DFT results

β-Si3N4 in P63/m, #176, C at the Si position adjacent to B at the Si position, charge +1, spin 1, about Cs symmetry, nucleus: Si with 4 N at 1.73 to 1.75 Å, 3.15 Å from the atom with the most spin, mean of 2 alike / r2SCAN on HSE06 geometries (remark: the isotropic part lacks core polarization) / Fermi-contact hyperfine coupling a for silicon-29: 3.74 MHz / anisotropic ²⁹Si hyperfine constant b (A∥ = a + 2b): -0.51 MHz
F/Si(100)-(2×1) with F-Si-Si-F dimers, etch step (*Si)SnF3 + HF(g) → *SiH + SnF4(g) (HF breaking the last Sn-Si back bond; once the site has reacted with 2 F2; Sn in place of the reacting Si atom), 1.18 nm² surface cell / HSE06-D3(BJ)//r2SCAN+rVV10 (remark: its k-points omit Γ, so the gap may be too wide) / calculated E_g of the thin slab before reaction, surface states included: 2.09 eV / highest occupied level of the slab relative to the vacuum level before reaction: -7.54 eV / lowest unoccupied level of the slab relative to the vacuum level before reaction: -5.46 eV / calculated HOMO–LUMO gap of the thin slab at the transition state, including surface states: 2.06 eV
electron-attachment-induced dissociation of gaseous FeH into Fe⁻ and a neutral hydrogen atom / r2SCAN-D4//ωB97X-D3(BJ) (remark: not checked against measurements) / reaction threshold energy from thermochemistry at 0 K: 1.84 eV
gaseous MoH4⁻, anion of: molybdenum tetrahydride / ωB97M-V//ωB97X-D3(BJ) / spin multiplicity of the lowest electronic state: 4